Within DFT-LDA, NiAu4Ag (P4/mmm) is found to have a density of states N(E) averaged over approximately E$_{F}$ ± 0.4 eV of 0.730 states/eV per atom.
The point defect Fe$_\text{Al}$ (next to 2 As and 2 P) in triclinic Al$_{2}$In$_{6}$P$_{5}$As$_{3}$ (P1, no. 1) (on 1 of 4 sublattice sites) was studied in HSE06 hybrid DFT (remark: doubtful: it includes the strain energy of another functional's geometry), where its substitution energy E$_{sub}$ equals 1.65 eV.
Within r2SCAN meta-GGA, the (100) orthorhombic YGe surface (Pnma, no. 62) (11.8 Å slab) is found to have a mean nearest-neighbour distance of 2.791 Å, a film thickness measured between the outermost atomic centers of 10.36 Å and a minimum interatomic distance of 2.643 Å.
A two-dimensional (2D) nanosheet of monoclinic NiPd$_{3}$Se$_{8}$ (C2/m, no. 12) (1-layer) was studied in rVV10, where its cleavage energy equals 0.66 J m⁻².